{"formula": "CdZn5SSe5", "sg": "Pm", "xc": "GGA-PBEsol", "lowest q = 0 optical phonon frequency ν_opt (minus sign if imaginary) [cm⁻¹]": 38.54}
{"formula": "LaTaN2S", "sg": "P4mm", "xc": "r2SCAN meta-GGA", "lattice parameter a [Å]": 3.938, "lattice constant c [Å]": 5.806, "crystallographic density Dx [g/cm3]": 7.005, "average nearest-neighbor distance ⟨dNN⟩ [Å]": 2.190}
{"formula": "SnHg4Se2Te3", "sg": "Cm", "xc": "GGA-PBEsol", "lowest q = 0 optical phonon frequency ν_opt (minus sign if imaginary) [cm⁻¹]": 14.31}
{"formula": "lithium metaborate", "sg": "C2/c", "xc": "r2SCAN+D3(BJ)", "remark": "without LO-TO splitting", "top zone-centre optical mode [cm⁻¹]": 1276}
{"formula": "CuCd2GaSe4", "sg": "I-4", "case": "ε_biax = -3.6% in the (110) plane", "xc": "GGA-PBEsol", "remark": "without LO-TO splitting", "top zone-centre optical mode [cm⁻¹]": 253}
{"formula": "V4LiCuC2", "sg": "P-6m2", "xc": "WC", "calculated energy band gap [eV]": 0.00}
{"formula": "NaLiZnSe2", "sg": "Cm", "xc": "GGA-PBEsol", "volume [Å³/atom]": 20.6}
{"formula": "CdNi", "sg": "R-3m", "xc": "PBEsol+DMFT", "largest screened d-shell local moment in the paramagnetic phase [μ_B]": 0.227, "maximum instantaneous local moment of a d shell [μ_B]": 0.959, "effective mass enhancement": 1.798}
{"formula": "ordered InAl0.5Ga0.5Se3", "sg": "P1", "xc": "PET-OMat-S (machine-learned potential)", "polycrystalline shear wave velocity [km s⁻¹]": 1.790, "Debye temperature derived from elastic moduli [K]": 192.3}
{"formula": "GeSiC2", "sg": "P-6m2", "case": "+0.5% uniaxial strain along [11-20]", "xc": "rev-vdW-DF2", "lowest q = 0 optical phonon frequency ν_opt (minus sign if imaginary) [cm⁻¹]": 43.02}
{"formula": "BaAl2SiSn", "sg": "P3m1", "xc": "GGA-PBEsol", "E_f [eV per atom]": -0.27}
{"formula": "CaAuHg3", "sg": "I4mm", "xc": "SOGGA11", "volume [Å³/atom]": 25.6}
{"formula": "ordered Ba0.5Ca0.5AuAs0.75P0.25", "sg": "Cm", "xc": "r2SCAN+SOC", "volume [Å³/atom]": 24.3}
{"formula": "ordered Ba0.5Sr0.5SO3", "sg": "R-3", "case": "in the unit cell of BaSrSe2O6", "xc": "r2SCAN meta-GGA", "lowest q = 0 optical phonon frequency ν_opt (minus sign if imaginary) [cm⁻¹]": 54.83, "mean electronic dielectric constant ε∞": 2.737, "mean long-wavelength refractive index": 1.654, "birefringence Δn (ne − no)": -0.078}
{"formula": "KClF", "sg": "I4/mmm", "xc": "PBEsol+D3", "calculated energy band gap [eV]": 2.62}
{"formula": "RbLi2SeCl", "sg": "I4mm", "xc": "PET-OMAD-S (machine-learned potential)", "remark": "without LO-TO splitting", "top zone-centre optical mode [cm⁻¹]": 417}
{"formula": "ordered BaHf0.5Zr0.5O3", "sg": "Fm-3m", "case": "ε_biax = -2% in the (001) plane", "xc": "r2SCAN meta-GGA", "remark": "without LO-TO splitting", "top zone-centre optical mode [cm⁻¹]": 862}
{"formula": "IrPt2Pd", "sg": "P4/mmm", "xc": "PET-OMat-S (machine-learned potential)", "lowest q = 0 optical phonon frequency ν_opt (minus sign if imaginary) [cm⁻¹]": 84.10}
{"formula": "RuCuAl2", "sg": "Cmmm", "xc": "MACE-MPA-0 (machine-learned potential)", "G_Hill [GPa]": 86.39, "VRH-averaged elastic modulus E [GPa]": 221.6, "VRH Poisson's ratio": 0.282, "longitudinal sound velocity vl (polycrystalline) [km s⁻¹]": 6.471, "polycrystalline shear wave velocity [km s⁻¹]": 3.563, "Debye temperature derived from elastic moduli [K]": 498.6}
{"formula": "MnPtO4", "sg": "I41md", "xc": "r2SCAN meta-GGA", "E_f [eV per atom]": -1.30}
{"formula": "AlB3N4", "sg": "P-4m2", "xc": "optB86b-vdW", "volume [Å³/atom]": 7.0}
{"formula": "stannite Cu2ZnSiTe4", "sg": "I-42m", "case": "ε_biax = -1.2% in the (100) plane", "xc": "r2SCAN meta-GGA", "volume [Å³/atom]": 26.3}
{"formula": "RbH2I", "sg": "Pmmn", "xc": "GGA-PBEsol", "remark": "doubtful: two programs disagree under PBEsol", "lowest q = 0 optical phonon frequency ν_opt (minus sign if imaginary) [cm⁻¹]": -98.20}
{"formula": "K4H4TeS3", "sg": "P1", "xc": "GGA-PBEsol", "direction-averaged hole mass mh (harmonic mean) [m_e]": 1.831, "G_Hill [GPa]": 7.83, "VRH-averaged elastic modulus E [GPa]": 20.29, "highest phonon frequency at q = 0 for the cell used in the calculation [cm⁻¹]": 3950, "mixing energy relative to KHTe and KHS in the P1 structure [meV atom⁻¹]": 9.423, "VRH Poisson's ratio": 0.296}